Within transition-state theory on rev-vdW-DF2//r2SCAN+rVV10, HfCl4 adsorbed on a full inhibitor layer of benzenethiol (bound by PhSH + OH* → C6H5S* + H2O; 4.2 per nm²), less one molecule per cell, on amorphous HfO2 with 6.7 OH per nm² (1.19 nm² cell) (remark: not checked against measurements; one patch of a glass that a learned potential made; with estimated vibrations) is found to have a k_B T² d ln k_des/dT for molecular desorption at 250 °C of 0.88 eV, a base-10 logarithm of the rate constant for desorption of the intact molecule in s⁻¹ at 150 °C of 8.1, a base-10 logarithm of the rate constant for desorption of the intact molecule in s⁻¹ at 250 °C of 10.1 and a base-10 logarithm of the rate constant for desorption of the intact molecule in s⁻¹ at 350 °C of 11.5.
AlCl3 adsorbed on a full inhibitor layer of (dimethylamino)trimethylsilane (bound by SiMe3(NMe2) → SiC5H14N* + ½ H2; 2.0 per nm²), less one molecule per cell, on bare W(110) slab (surface cell area 1.48 nm²) was studied in transition-state theory on r2SCAN+rVV10 (remark: not checked against measurements; with estimated vibrations), where its k_B T² d ln k_des/dT for molecular desorption at 250 °C equals 3.02 eV, its log10(A_des / s⁻¹) for molecular desorption at 250 °C equals 16.7, its base-10 logarithm of the rate constant for desorption of the intact molecule in s⁻¹ at 150 °C equals -19.3, its base-10 logarithm of the rate constant for desorption of the intact molecule in s⁻¹ at 250 °C equals -12.4 and its base-10 logarithm of the rate constant for desorption of the intact molecule in s⁻¹ at 350 °C equals -7.7.
Within transition-state theory on rev-vdW-DF2//r2SCAN+rVV10, methoxo(methyl)bis(methylcyclopentadienyl)hafnium adsorbed on Si-CH3-terminated amorphous SiO2 (4.1 groups per nm²) (surface cell area 1.45 nm²) (remark: not checked against measurements; one patch of a glass that a learned potential made; the slab may have a lower form) is found to have a k_B T² d ln k_des/dT for molecular desorption at 250 °C of 0.55 eV, a base-10 logarithm of the rate constant for desorption of the intact molecule in s⁻¹ at 150 °C of 11.7 and a base-10 logarithm of the rate constant for desorption of the intact molecule in s⁻¹ at 250 °C of 13.0.
HfCl4 adsorbed on a full inhibitor layer of HCOOH (bound by HCOOH → CHO2* + ½ H2; 6.7 per nm²) on bare Cu(111) slab (surface cell area 1.48 nm²) was studied in transition-state theory on r2SCAN+rVV10 (remark: not checked against measurements; the inhibitors move aside, over an unknown barrier; with estimated vibrations), where its k_B T² d ln k_des/dT for molecular desorption at 250 °C equals 1.71 eV, its log10(A_des / s⁻¹) for molecular desorption at 250 °C equals 16.8, its base-10 logarithm of the rate constant for desorption of the intact molecule in s⁻¹ at 150 °C equals -3.5, its base-10 logarithm of the rate constant for desorption of the intact molecule in s⁻¹ at 250 °C equals 0.4 and its base-10 logarithm of the rate constant for desorption of the intact molecule in s⁻¹ at 350 °C equals 3.0.
Tetrakis(dimethylamido)titanium adsorbed on amorphous TiO2 with 4.1 OH per nm² (1.46 nm² cell) was studied in transition-state theory on optB88-vdW//r2SCAN+rVV10 (remark: not checked against measurements; one patch of a glass that a learned potential made), where its k_B T² d ln k_des/dT for molecular desorption at 250 °C equals 1.66 eV, its base-10 logarithm of the rate constant for desorption of the intact molecule in s⁻¹ at 150 °C equals 4.6, its base-10 logarithm of the rate constant for desorption of the intact molecule in s⁻¹ at 250 °C equals 8.4, its base-10 logarithm of the rate constant for desorption of the intact molecule in s⁻¹ at 350 °C equals 10.9 and its base-10 logarithm of the rate constant for desorption of the intact molecule in s⁻¹ at 450 °C equals 12.7.
Mo(CO)6 adsorbed on a full inhibitor layer of pyrrole (bound by pyrrole → C4H4N* + ½ H2; 4.6 per nm²) on bare Mo(110) slab (surface cell area 1.54 nm²) was studied in transition-state theory on r2SCAN+rVV10 (remark: not checked against measurements; with estimated vibrations), where its k_B T² d ln k_des/dT for molecular desorption at 250 °C equals 0.48 eV, its log10(A_des / s⁻¹) for molecular desorption at 250 °C equals 16.4, its base-10 logarithm of the rate constant for desorption of the intact molecule in s⁻¹ at 150 °C equals 10.7, its base-10 logarithm of the rate constant for desorption of the intact molecule in s⁻¹ at 250 °C equals 11.8 and its base-10 logarithm of the rate constant for desorption of the intact molecule in s⁻¹ at 350 °C equals 12.5.
MoO2Cl2 adsorbed on a full inhibitor layer of butylamine (bound by BuNH2 + OH* → C4H10N* + H2O; 3.6 per nm²) on amorphous Al2O3 film surface with an areal OH density of 7.2/nm² (surface cell area 1.11 nm²) was studied in transition-state theory on optB88-vdW//r2SCAN+rVV10 (remark: not checked against measurements; one patch of a glass that a learned potential made; the slab has a lower form; with estimated vibrations), where its k_B T² d ln k_des/dT for molecular desorption at 400 °C equals 0.98 eV, its base-10 logarithm of the rate constant for desorption of the intact molecule in s⁻¹ at 250 °C equals 8.3, its base-10 logarithm of the rate constant for desorption of the intact molecule in s⁻¹ at 400 °C equals 10.5 and its base-10 logarithm of the rate constant for desorption of the intact molecule in s⁻¹ at 550 °C equals 11.8.
Trimethoxy(propyl)silane adsorbed on amorphous Ta2O5 film surface with an areal OH density of 4.7/nm² (surface cell area 1.27 nm²) was studied in transition-state theory on ωB97M-V//r2SCAN+rVV10 (remark: not checked against measurements; one patch of a glass that a learned potential made; the slab has a lower form), where its k_B T² d ln k_des/dT for molecular desorption at 250 °C equals 1.62 eV, its base-10 logarithm of the rate constant for desorption of the intact molecule in s⁻¹ at 150 °C equals 2.2, its base-10 logarithm of the rate constant for desorption of the intact molecule in s⁻¹ at 250 °C equals 6.0, its base-10 logarithm of the rate constant for desorption of the intact molecule in s⁻¹ at 350 °C equals 8.4 and its base-10 logarithm of the rate constant for desorption of the intact molecule in s⁻¹ at 450 °C equals 10.2.
Methoxo(methyl)bis(methylcyclopentadienyl)hafnium adsorbed on a full inhibitor layer of acetic acid (bound by AcOH + NH2* → C2H3O2* + NH3; 4.3 per nm²) on a-Si3N4 surface bearing 4.3 NH2 groups and 4.3 NH groups per nm² (surface cell area 1.16 nm²) was studied in transition-state theory on r2SCAN+rVV10 (remark: not checked against measurements; one patch of a glass that a learned potential made; the slab has a lower form; with estimated vibrations), where its k_B T² d ln k_des/dT for molecular desorption at 250 °C equals 0.74 eV, its log10(A_des / s⁻¹) for molecular desorption at 250 °C equals 18.8, its base-10 logarithm of the rate constant for desorption of the intact molecule in s⁻¹ at 150 °C equals 9.9, its base-10 logarithm of the rate constant for desorption of the intact molecule in s⁻¹ at 250 °C equals 11.6 and its base-10 logarithm of the rate constant for desorption of the intact molecule in s⁻¹ at 350 °C equals 12.7.
Within transition-state theory on r2SCAN+rVV10, bis(ethylcyclopentadienyl)ruthenium adsorbed on a full inhibitor layer of 1,2,4-triazole (bound by triazole → C2H3N3*; 3.8 per nm²), less one molecule per cell, on bare Ru(0001) slab (surface cell area 1.57 nm²) (remark: not checked against measurements; with estimated vibrations) is found to have a k_B T² d ln k_des/dT for molecular desorption at 250 °C of 0.96 eV, a log10(A_des / s⁻¹) for molecular desorption at 250 °C of 18.2, a base-10 logarithm of the rate constant for desorption of the intact molecule in s⁻¹ at 150 °C of 6.8, a base-10 logarithm of the rate constant for desorption of the intact molecule in s⁻¹ at 250 °C of 9.0 and a base-10 logarithm of the rate constant for desorption of the intact molecule in s⁻¹ at 350 °C of 10.5.
Bis(ethylcyclopentadienyl)ruthenium adsorbed on a full inhibitor layer of butanethiol (bound by BuSH + OH* → C4H9S* + H2O; 3.0 per nm²) on hydroxylated (-111) surface of monoclinic ZrO2, with 4.5 bridging OH groups per nm² (surface cell area 1.33 nm²) was studied in transition-state theory on rev-vdW-DF2//r2SCAN+rVV10 (remark: not checked against measurements; with estimated vibrations), where its k_B T² d ln k_des/dT for molecular desorption at 250 °C equals 0.64 eV, its base-10 logarithm of the rate constant for desorption of the intact molecule in s⁻¹ at 150 °C equals 10.6, its base-10 logarithm of the rate constant for desorption of the intact molecule in s⁻¹ at 250 °C equals 12.1 and its base-10 logarithm of the rate constant for desorption of the intact molecule in s⁻¹ at 350 °C equals 13.1.
Bis(cyclopentadienyl)dimethylhafnium adsorbed on bare TiN(100) (1.16 nm² cell) was studied in transition-state theory on optB88-vdW//r2SCAN+rVV10 (remark: not checked against measurements), where its k_B T² d ln k_des/dT for molecular desorption at 250 °C equals 0.89 eV, its base-10 logarithm of the rate constant for desorption of the intact molecule in s⁻¹ at 150 °C equals 7.5, its base-10 logarithm of the rate constant for desorption of the intact molecule in s⁻¹ at 250 °C equals 9.6, its base-10 logarithm of the rate constant for desorption of the intact molecule in s⁻¹ at 350 °C equals 10.9 and its base-10 logarithm of the rate constant for desorption of the intact molecule in s⁻¹ at 450 °C equals 11.9.